First-principles data

| Compound | System | Method | Remark | Ir 4f7/2 binding energy (referenced to the Fermi level, calibrated to one measured line) [eV] | ΔEB(Ir 4f7/2) relative to the substrate line [eV] | Initial-state component of the Ir 4f7/2 binding energy shift with respect to the substrate line [eV] | Relaxation contribution to the Ir 4f7/2 chemical shift with respect to the substrate peak [eV] |
|---|---|---|---|---|---|---|---|
| Ir(111) (clean surface) | surface Ir atom (bonded to 9 Ir, and to N of the adsorbate; 0.1 Å above the adsorbate-free surface's top heavy atom) beside intact adsorbed aniline, adsorbed at a surface density of 0.98 × 10¹⁴ per cm² | r2SCAN ΔSCF on r2SCAN+rVV10 geometries | its lab check passed, but had no case like this | 60.65 | -0.16 | -0.24 | 0.08 |